crystal, system, theory, remark, "impurity segregation energy from substitutional solution in bulk rhodium, energetically most favourable site (negative if bound) [eV]"
Ge at the Σ3 (112)[1-10] symmetric tilt grain boundary in fcc Rh, one solute atom per 0.71 nm², RPBE, the same calculation in r2SCAN missed its lab check, -0.31
Nb at the Rh(111)/TiN(111) coincidence interface with Ti-terminated TiN, "Γ = 1/1.00 atoms/nm², 16:13 interface supercell, twisted by 13.9°, TiN lattice strained -0.4% and -0.4%", DFT-r2SCAN, "not checked against measurements; an idealized interface, with no sites tried inside the TiN", 0.19